Calculated properties

| Compound | Space group | Case | Theory | Remark | Result |
|---|---|---|---|---|---|
| PdSi | Pnma | MnP-type structure, axes b < a < c, in tension along [100], other stresses relaxed | DFT (r2SCAN) | not checked against measurements; approximate; only a few wavevectors were tested | true stress at the onset of the first instability (soft phonon mode) 13.4 GPa; relative elongation ΔL/L0 at the first loss of stability 14.7 % |
| aqueous cleavage of the Si-O bond of Si(OH)3-OC(O)CH3 (a cluster model of deposited SiO2) by water | - | 3 additional explicit water molecules, pure water, associative mechanism | r²SCAN-D4/SMD//B3LYP-D4 | this method missed its lab check; rough, as its top isn't a saddle | free energy of activation ΔG_act (25 °C, max. rise from reactants or any prior minimum) 33.1 kJ mol⁻¹; per-bond log10 TST rate (rate in s⁻¹) in water alone at T = 25 °C 7.0 |
| Fe segregant at the Σ11 (113)[1-10] STGB in fcc Cu | - | optimal segregation site, A = 0.85 nm² per solute atom | DFT (r2SCAN) | - | shortest Fe-Cu distance from the solute 2.54 Å; Bader charge on the Fe solute atom 0.45 e; Hirshfeld-projected local moment on the Fe impurity atom 3.03 μB; site volume of the Fe solute from Voronoi tessellation 12.3 Å^3 |
| a-GaZnO (Ga:Zn = 5:1) | - | Ga atom (bonded to 5 O; 2.75 Å from the defect) at interstitial H (charge +1; as a hydroxyl; nearest metals Ga at 2.4 Å, Zn at 2.5 Å, Zn at 2.5 Å, Ga at 2.6 Å and Ga at 2.8 Å) | DFT (r2SCAN) | not checked against measurements; a learned potential made the glass; without the cell's charged background, about 0.2 eV higher per unit of positive charge; with the core hole its sign may differ | ΔEB(Ga 1s, initial state) with respect to the pristine-film Ga average 0.22 eV; ΔEB(Ga 1s, initial state) with respect to the same site in the defect-free cell 0.24 eV |
| second transition state in the aqueous cleavage of the Si-H bond of Si(SiH3)3-H (a cluster model of silicon) by water | - | 4 further explicit waters, in pure water, associative path; at this point: Si-H breaks and 2 H transfers | B3LYP-D4/C-PCM | - | Si–H distance to the leaving group 1.734 Å; imaginary frequency magnitude 592 1/cm |
| beta-Si3N4 | P63/m | B on Si's site, neutral, 1 unpaired electron | DFT (r2SCAN) | - | distance of the boron atom from its nominal lattice position 0.12 Å |
| reaction Ni(dmap)2* → Ni(CH3N(CH3)CHCH(CH3)O)(dmap)* + H* on Ni/Si-terminated NiSi(111) precovered with 3.9 I per nm² | - | 1.54 nm² cell, dmap: 1-dimethylamino-2-propoxide | harmonic transition-state theory on r²SCAN+rVV10//rev-vdW-DF2 | the same calculation in rev-vdW-DF2 missed its lab check on clean surfaces' barriers; the barrier may be far too high, as the path may not begin at the reactant's lowest pose; the layer rearranges into a higher form than its reference, and a lower one may exist; any barrier to entering the layer is left out; may be too fast, as any rise to the separated fragments isn't counted | common logarithm of the reaction probability per surface collision from the gas phase at 300 °C, layer blocking not included 0.0 |
| HCOOH/TiN(111) (Ti-terminated, clean) | - | coverage 1.08 per nm², reacted: split into OH (on Ti) and CHO (on Ti), 1 C-O bond opened | rev-vdW-DF2 | the same calculation in r2SCAN+rVV10 missed its lab check; other products may be lower | adsorption energy of the reacted state relative to the gas-phase molecule (negative if exothermic) -5.90 eV |
| gas-phase dissociative ionization e⁻ + CoCp(CO)(SMe2) → Co(CO)(SMe2)⁺ + Cp + 2 e⁻ | - | - | B2GP-PLYP-D3(BJ)//ωB97X-D3(BJ) | not checked against measurements; a ground state's spin is unsure | thermodynamic threshold energy at 0 K 9.85 eV |
| the reaction Ni(iPr-dad)* → Ni(CH3CH(CH3)NCHCHNC(CH3)CH3)* + H* on Al-terminated Ni2Al3(10-11) | - | iPr-dad: 1,4-diisopropyl-1,4-diazabutadiene | RPBE//rev-vdW-DF2 | this method puts whole depositions too far uphill | ΔE_rxn (species adsorbed separately) 0.42 eV |
| m-HfO2 | - | defect pair of a La-on-Hf substitution and a Si-on-Hf substitution, charge state -1, C1 symmetry | DFT (r2SCAN) | the structure may be metastable in r2SCAN | ⟨d(Si–O)⟩ over 3 O neighbors of the defect Si 1.652 Å; net integrated spin magnetization 0 μB |
| a-InGaO (In:Ga = 1:1) | - | O atom (bonded to 3 In and 1 Ga; 3.14 Å from the defect) at an O vacancy (charge 0; the missing O was bonded to 3 In and 1 Ga; nearest metals In at 1.7 Å, In at 2.0 Å, In at 2.4 Å, Ga at 2.4 Å and Ga at 3.4 Å) | DFT (r2SCAN) | not checked against measurements; a learned potential made the glass; with the core hole its sign may differ | ΔEB(O 1s, initial state) with respect to the pristine-film O average 0.30 eV; ΔEB(O 1s, initial state) with respect to the same site in the defect-free cell 0.04 eV |
| gas-phase Mo(C6H6)(CO)2 + CH4 → MoH(C6H6)(CH3)(CO)2 oxidative addition transition state | - | along the singlet reaction coordinate | ωB97X-D3(BJ) | - | imaginary frequency magnitude 838 1/cm; additional inter-reactant C–H bond distance 1.96 Å; Mayer bond order for the additional inter-reactant C-H bond 0.13; Hirshfeld fragment charge (first reactant) 0.13 e |
| MoC | No. 187 | interstitial F atom, other low-energy position, F in place of a host C pushed off-site, F neighbors Mo ×6 and C ×3, F offset 0.43 Å from the nearest regular C lattice site | DFT (r2SCAN) | - | nearest F–Mo separation 2.03 Å; nearest F–C separation 2.26 Å |
| SiH3 on Si-terminated tetragonal MoSi2(112) with 1.8 C6H6 nm⁻² preadsorbed | - | lateral cell area: 1.65 nm² | r²SCAN+rVV10//rev-vdW-DF2 | the same calculation in rev-vdW-DF2 missed its lab check on clean surfaces; an adsorbed state may be short-lived | ΔE_form (ref. SiH4(g) and H2(g)) -0.60 eV |
| AlN | - | defect pair of a Ca-on-Al substitution and a Ge-on-Al substitution, charge 0, atom: N with 1 Ge at 1.81 Å, 2 Al at 1.85 to 1.87 Å and 1 Ca at 2.22 Å, 1.8 Å from the defect | HSE06 ΔSCF on r²SCAN geometries | such values missed their lab check | binding-energy shift of the N 1s photoemission peak from its position in the defect-free material -0.10 eV |
| rearranged bare-surface C54-TiSi2(001) with 11.5 N atoms per nm² adsorbed | - | reaction NH3(g) → N(surface) + 3/2 H2(g), A = 1.57 nm² per surface cell | rev-vdW-DF2//r²SCAN+rVV10 | not checked against measurements; a rebuilt layer, which a real surface needn't reach | mean energy of reaction for building up this coverage from zero -0.68 eV |
| a-InZnO (In:Zn = 5:1) | - | O atom (bonded to 4 In at 2.09 to 2.28 Å) (the higher in coupling of 2 such), pristine, quenched model 5 | r²SCAN with semicore states | such values missed their lab check; a learned potential made the glass | ¹⁷O quadrupole coupling constant (C_Q) 2.34 MHz |
| gaseous In(CF3)2 | - | name: bis(trifluoromethyl)indium | G0W0@ωB97X-D3(BJ)//ωB97X-D3(BJ) | not checked against measurements | vertical ionization energy from occupied level 7 (counted from the HOMO, degenerate levels as one) 15.6 eV; vertical ionization energy from occupied level 8 (counted from the HOMO, degenerate levels as one) 16.6 eV; vertical ionization energy from occupied level 9 (counted from the HOMO, degenerate levels as one) 18.8 eV; vertical ionization energy from occupied level 10 (counted from the HOMO, degenerate levels as one) 19.2 eV; vertical ionization energy from occupied level 11 (counted from the HOMO, degenerate levels as one) 19.8 eV; vertical ionization energy from occupied level 12 (counted from the HOMO, degenerate levels as one) 23.0 eV |
| diamond cubic Si | Fd-3m | Au on Si's site next to interstitial C, net spin 1 μB at charge 0 and 0 μB at charge -1 | HISS | the spin is unsure; the same atoms are lower as another defect; may be a broken-symmetry spin state; this method missed its lab check | ε(-1/0) − Ev 0.72 eV; Ec − ε(-1/0) 0.71 eV |
| NbSi2 | No. 180 | unsupported (10-11) film with a thickness of 0.78 nm, made, atomic layers: 20, termination: Si on both faces, as-cut spacing to next Si layer: 0.67 Å | PBEsol + non-self-consistent spin-orbit coupling on rescaled r²SCAN geometries | partly reconstructed from the ideal cut | DOS at EF 0.289 states/(eV atom) |
| gas-phase ligand-exchange reaction SiF4 + SiH(CH3)3 → SiHF3 + SiF(CH3)3 | - | - | CCSD(T)//ωB97X-D3(BJ) | not checked against measurements | enthalpy change of the reaction at 298 K -7.4 kJ mol⁻¹ |
| amorphous indium gallium zinc oxide with an atomic ratio of In:Ga:Zn = 2:3:1 | - | Ga atom (bonded to 4 O; 2.32 Å from the defect) at interstitial H (charge -1; as a hydroxyl; nearest metals Ga at 2.3 Å, Zn at 2.5 Å, Zn at 2.8 Å, Ga at 2.9 Å and In at 2.9 Å) | HSE06 on r²SCAN geometries | such values missed their lab check; a learned potential made the glass; it may ionize in a larger cell; metals trap two of the electrons, and in HSE06 such forms are almost never as stable as charge +1 | ⁷¹Ga NMR quadrupolar coupling parameter C_Q 12.0 MHz |
| a Si dangling bond (backed by two Si and one O) with B in place of the Si near the interface of HfSiO4 on Si(001) | - | 0.7 Å into the Si from interface 1, the upper (001) face of Si against HfSiO4 | TASK | one site in one model; one charge is only metastable; includes a wider rearrangement of the stack; the carrier is trapped on other atoms nearby; the same calculation in HSE06 missed its lab check | +2/+1 trap level above the silicon valence band edge -0.18 eV |
| clean Y2O3(111) surface of the bixbyite phase | - | etch step (*Br)2(*O)2(*OH)3YBr → the surface without it + YBr3(g) (YBr3 leaving; once the site has reacted with 3 HBr), A = 1.94 nm² per surface cell | r²SCAN+rVV10 | - | zero-point correction to the reaction energy to the separated products -0.03 eV |
| clean Mo(110) | - | gain peak (mostly the antisymmetric deformation of CH3 bonded to C) in the infrared difference spectrum (after less before, reacting groups only, field normal to the surface, 20 cm-1 line width) of the step Pt(MeCp)Me3 → Pt(MeCp)Me2* + Me*, A_cell = 1.1 nm² | r²SCAN+rVV10 | not checked against measurements; other bonds also changed, which the equation doesn't show; the product may have lower forms | ΔIIR gained per cell (equal-height single line) 1.4 km/mol |
| one Sr adatom on unsupported graphene with a divacancy whose 4 edge carbons are replaced in alternation by N and O | - | - | rev-vdW-DF2 on r²SCAN+rVV10 geometries | the same calculation in r2SCAN+rVV10 missed its lab check | adsorption energy at the most stable site, relative to the isolated atom (positive = bound) 3.49 eV; relative energy of the permeation transition state (reference: isolated atom) -1.69 eV; ΔE at the most stable site, relative to an adatom on the defect-free sheet -2.56 eV; ETS for penetration vs. adatom on the pristine sheet -0.76 eV |
| amorphous indium gallium zinc oxide with an atomic ratio of In:Ga:Zn = 1:3:6 | - | Ga atom (bonded to 4 O; 3.59 Å from the defect) at an O vacancy with one H 3.7 Å away (charge -1; as H on metal; the missing O was bonded to 1 Ga and 3 Zn; the metals nearest to the vacant site are Ga at 1.3 Å, Ga at 1.7 Å, Zn at 2.3 Å, Zn at 3.3 Å and Zn at 3.4 Å) | HSE06 on r²SCAN geometries | such values missed their lab check; a learned potential made the glass; metals trap two of the electrons, and in HSE06 such forms are almost never as stable as charge +1 | ⁷¹Ga NMR quadrupolar coupling parameter C_Q 9.1 MHz |
| perovskite LaLuO3 | - | (111) film at 0% biaxial strain, space group Pnma, pseudocubic axes a ≤ b ≤ c | PBEsol on r²SCAN+rVV10 geometries | not checked against measurements | site-averaged aa component of the La Born effective charge tensor 4.30 e; site-averaged b-axis Born effective charge of lanthanum 4.30 e; mean La Born charge Z* parallel to the c axis 3.81 e; site-averaged aa component of the Lu Born effective charge tensor 3.84 e; site-averaged b-axis Born effective charge of lutetium 3.84 e; mean Lu Born charge Z* parallel to the c axis 3.80 e |
| amorphous indium gallium zinc oxide with an atomic ratio of In:Ga:Zn = 3:1:1 | - | O atom (bonded to 2 In and 1 Ga; 3.11 Å from the defect) at an O vacancy with one H 3.6 Å away (charge -1; as H on metal; the missing O was bonded to 3 In; the metals nearest to the vacant site are Ga at 1.7 Å, In at 1.7 Å, In at 2.3 Å, In at 3.1 Å and In at 3.1 Å) | HSE06 on r²SCAN geometries | such values missed their lab check; a learned potential made the glass; it may ionize in a larger cell; metals trap two of the electrons, and in HSE06 such forms are almost never as stable as charge +1 | ¹⁷O quadrupole coupling constant (C_Q) 5.31 MHz |
| zinc blende Al0.75Sc0.25N with P on 4.17% of the anion sites | - | stress-free, one quasi-random Al36Sc12P2N46 cell | DFT (PBEsol) | not checked against measurements | a-axis lattice constant 4.536 Å |
| the gas-phase silylation SiBr4 + SiH2Cl2 → SiHCl2SiBr3 + HBr | - | - | PW6B95-D3(BJ)//ωB97X-D3(BJ) | not checked against measurements | enthalpy change of the reaction at 298 K 74.0 kJ mol⁻¹ |